{"compound": "HfC", "space_group": "P63/mmc", "method": "DFT-r2SCAN", "ρ_calc [g/cc]": 11.98, "cohesive energy [eV atom⁻¹]": 7.52, "density of states at the Fermi level [per eV per atom]": 0.211, "lab value": "HfC (Fm-3m): density 12.65 g/cm³ (ceramic); HfC (NaCl type, Fm-3m): cohesive energy 8.225 eV per atom"}